Simulation summary

Task: estimate the DFT-PBEsol result for In2Ga3AlSb5As [Cm].
Answer: V/N 29.5 Å3/atom

Task: estimate the DFT-PBEsol result for a (110)-oriented surface of GeNiPtSi [P4mm] (t_film = 9.4 Å).
Answer: E_vac − EF 4.82 eV